Simulation summary

1. IrMo5Nb6 (Immm): DFT-r2SCAN average QTAIM charge of Nb 0.75 e, average QTAIM charge of Mo -0.53 e, average QTAIM charge of Ir -1.86 e